Simulation summary

Task: estimate the DFT-HSE06 result for Ru_Zr in monoclinic ZrO2 (space group P21/c) (minimum-energy configuration at every charge state) (remark: not checked against measurements).
Answer: relaxation volume (charge +1, Fermi level at the valence band top) -2.5 Å³ and relaxation volume (charge +1, Fermi level at the conduction band bottom) -3.1 Å³

Task: estimate the ωB97X-D3(BJ) result for the gas-phase reaction WCl5 + SiH(OSiH3)3 → WHCl4 + SiCl(OSiH3)3 (second reactant: a molecular model of a hydride; surface modeled: silica).
Answer: activation entropy at 298 K and 1 bar (from separated reactants, doublet path) -200.2 J/(mol K) and zero-point contribution to the activation enthalpy (from separated reactants, doublet path) 4.3 kJ/mol

Task: estimate the rev-vdW-DF2 result for RuO2 adsorbed on the Ru(0001) surface precovered with 7.9 × 10^14 CO/cm² (in-plane cell area 1.02 nm²).
Answer: net Bader charge on the adsorbate -0.73 e, work function change on adsorption 0.15 eV and highest harmonic wavenumber of the adsorbate 651 cm-1

Task: estimate the r2SCAN with semicore states result for an O atom (bonded to 1 Ga and 3 Zn at 1.88 to 2.06 Å) in amorphous Ga-Zn oxide (Ga:Zn = 1:2) (defect-free, quenched sample 2) (remark: such values missed their lab check; a learned potential made the glass; the sign means little, as η is near 1).
Answer: quadrupole coupling C_Q of ¹⁷O -2.44 MHz

Task: estimate the PBE0-D3(BJ)//ωB97X-D3(BJ) result for the gas-phase dissociative electron attachment e⁻ + ZnCl(NMe2) → Zn(NMe2)⁻ + Cl (remark: not checked against measurements).
Answer: thermochemical threshold energy at 0 K 3.18 eV

Task: estimate the r2SCAN+rVV10 result for the band of the scissor of NH2 bonded to Si (2 modes per cell) at the reacting site before the step N-H* + SiMe2(NMe2)2 → N-SiMe2(NMe2)* + HNMe2 on β-Si3N4(0001) with 6.0 NH2/nm² and 6.0 NH/nm² (in-plane cell area of 1.5 nm²) (remark: such values missed their lab check in r2SCAN+rVV10).
Answer: harmonic wavenumber of the band's lowest mode 1526 cm-1 and harmonic wavenumber of the band's highest mode 1530 cm-1

Task: estimate the a collision-limit estimate on PBE0-D3(BJ) result for the gas-phase reaction GaF3(NMe3) → GaF3 + NMe3 (remark: not checked against measurements).
Answer: log10 of an upper bound on the high-pressure rate constant in s⁻¹ (200 °C) -0.9, log10 of an upper bound on the high-pressure rate constant in s⁻¹ (300 °C) 2.4 and log10 of an upper bound on the high-pressure rate constant in s⁻¹ (400 °C) 4.8

Q: What does LAK give for an O vacancy in an orthorhombic-phase Hf0.5Zr0.5O2 stack with TiN(111) top and bottom electrodes and an additional 5.6 O atoms/nm² (distance to the outermost electrode plane 1.3 Å, interface 2, neighbours: 3 Ti, 1 Zr, sheet density 6.3×10¹³ cm⁻²) (remark: one site in one model)?
A: The number of Bader electrons that the electrode gains from the defect is 0.79.

Task: estimate the HSE06 ΔSCF result for an O atom (bonded to 3 Al at 1.76 to 1.95 Å; 2.6 Å from the defect's centre; 5.6 Å into the amorphous Al2O3 from the interface) at an O vacancy (charge 0; 4.5 Å into the amorphous Al2O3 from the interface) in a stack of Al2O3 on In0.5Ga0.5As(001) with cation termination (remark: atoms' shifts narrowly missed their lab check; one small model of the interface; the alloy is an ordered stand-in).
Answer: core-level O 1s binding-energy shift (relative to the same atom without the defect) -0.22 eV

Task: estimate the collision theory for hard spheres 5 Å across result for the gas-phase ligand exchange AlCl3 + AlI3 → AlCl2I + AlClI2 (remark: not checked against measurements; no saddle was found, and the real rate may be far lower).
Answer: log10 of an upper bound on the rate constant in cm³ molecule⁻¹ s⁻¹ (100 °C, high-pressure limit) -9.7, log10 of an upper bound on the rate constant in cm³ molecule⁻¹ s⁻¹ (200 °C, high-pressure limit) -9.7, log10 of an upper bound on the rate constant in cm³ molecule⁻¹ s⁻¹ (300 °C, high-pressure limit) -9.6 and log10 of an upper bound on the rate constant in cm³ molecule⁻¹ s⁻¹ (400 °C, high-pressure limit) -9.6

Task: estimate the ωB97M(2)//PBE0-D3(BJ) result for the gas-phase reaction BH2(tBu) → BH + isobutane (remark: not checked against measurements).
Answer: reaction enthalpy at 298 K 349.5 kJ/mol

Task: estimate the DFT-PBEsol result for the band of the umbrella of CH3 bonded to C (2 modes per cell) at the reacting site after the step O-H* + Hf(MeCp)2Me(OMe) → O-Hf(MeCp)2(OMe)* + CH4 on (0001)-oriented α-Al2O3 with a hydroxylated surface (15.3 bridging OH sites/nm²) (in-plane cell area of 1.4 nm²) (remark: not checked against measurements; the product may have lower forms; rough, from few k-points).
Answer: infrared intensity (per cell, summed over both in-plane directions) 1.5 km/mol

Task: estimate the r2SCAN + transition-state theory with a kT/h prefactor result for V_O near the a-HfO2/a-InGaZn4O7 interface (1.0 Å into the amorphous HfO2 from interface 1, total charge +2, reaction: H in the O vacancy + H on a nearby anion → the vacancy + H2) (remark: one path at one site in one model; not checked against measurements).
Answer: log10 of the zero-point-corrected forward rate per second (at 125 °C) 10.3 and log10 of the zero-point-corrected forward rate per second (at 400 °C) 11.6

Q: What does DFT-r2SCAN give for an O atom (bonded to 2 In and 1 Zn at 1.90 to 2.17 Å) in amorphous indium gallium zinc oxide with an atomic ratio of In:Ga:Zn = 4:2:3 (undefected host, quenched structure no. 4) (remark: such values missed their lab check; a learned potential made the glass)?
A: The quadrupole coupling C_Q of ¹⁷O is 6.19 MHz and the field-gradient asymmetry η is 0.33.

Task: estimate the rev-vdW-DF2//r2SCAN+rVV10 result for the reaction SiH3(g) + Cl* → SiH3Cl(g) (abstraction by a radical) at a surface Si atom on Cl-terminated Si(001)-(2×1) (A = 2.36 nm² per surface cell) (remark: r2SCAN+rVV10 missed its lab check on barriers; a barrierless path may exist).
Answer: activation barrier (from the adsorbed state) 0.03 eV, transition-state energy (relative to the separated reactants) -0.12 eV, reverse barrier (from the adsorbed products) 0.64 eV and overall barrier (largest rise from any state to a later one, desorption included) 0.26 eV

Task: estimate the PBEsol + a wind-force scattering model result for the jump of one host Si atom into a neighboring Si vacancy in Rh2Si (space group Pnma) (3.46 Å jump with fractional vector -0.5, 0, -0.29) (remark: the same calculation in r2SCAN missed its lab check; its sign is often wrong in transition metals).
Answer: electron-wind coefficient K, the wind's effective charge times the resistivity (negative if pushed along the electron flow) (current along the jump) 146 μΩ cm